| Formula | Space group | Case | Functional | Remark | Result |
|---|---|---|---|---|---|
| NiPtCu8 | P4/m | - | HSE06 | - | atomic volume 12.2 Å3/atom |
| LaInAlSn | Pmmm | - | r²SCAN | - | Drude plasma energy ħω_p averaged over directions 6.658 eV; direction-averaged resistivity scaling figure of merit (ρ_0λ) 10.89 10⁻¹⁶ Ω m² |
| AgAlS2 | R-3m | - | PBEsol | - | C33 290.0 GPa; C44 4.14 GPa; ν_VRH 0.372 |
| BaAgAu2Zn | I-4m2 | - | optB86b-vdW | - | ΔE_f -0.43 eV/atom |
| Mn2Fe4AlSn5 | Immm | - | MACE-MPA-0 (machine-learned potential) | - | speed of sound (shear waves, polycrystal) 2.582 km/s; θ_D^el 327.4 K |
| Ta6W4CuRh | I4/mmm | - | SOGGA11 | - | ΔE_f -0.13 eV/atom |
| Hf2Si3C5 | Imm2 | - | PBEsol | - | ρ 7.480 g/cc; avg. NN distance r_NN 1.936 Å; unit-cell parameter a 3.253 Å; unit-cell edge length b 19.20 Å; lattice parameter c 3.564 Å; avg. NN distance at the Hf site (4 neighbors) 2.273 Å |
| ordered NbAs0.5P0.5 | Pmc2_1 | - | HSE06 | - | computed energy gap 0.00 eV |
| ordered Sc3Si0.5Ge0.5C | Fm-3m | +0.8% (001) biaxial strain | PBEsol | - | minimum optical phonon frequency ω_min at the Γ point (imaginary modes negative) 84.27 cm-1 |
| Y3Ag3ZrTe8 | R-3m | on the lattice of Y3In3ZrTe8 | HSE06 | - | computed energy gap 0.97 eV |
| BaSr3Hg4In4 | Pm | - | HSE06 | - | ΔE_f -0.54 eV/atom |
| Al4TiGeO10 | Amm2 | lattice fixed to that of Al4HfTiO10 | HSE06 | without LO-TO splitting | ω_max(Γ) 857 cm-1 |
| ordered Mg0.8Zn0.2O | I4/mmm | at 12 GPa | PBEsol | - | atomic volume 8.8 Å3/atom |
| KSiH3 | P2_1/m | - | PBEsol | - | conduction-band effective mass 0.96 mₑ |
| BiSbNb2O8 | P-1 | - | LDA | doubtful: it includes the strain energy of another functional's geometry | mixing enthalpy with respect to P-1 BiNbO4 and P-1 SbNbO4 -5.251 meV atom⁻¹ |
| ordered TiPtGe0.5Si0.5 | R3m | - | r²SCAN | - | unit-cell parameter a 4.177 Å; lattice parameter c 20.49 Å; ρ 9.439 g/cc; avg. NN distance r_NN 2.537 Å; minimum first-shell distance around Si 2.521 Å; maximum first-shell Si–neighbour separation r_max 2.545 Å |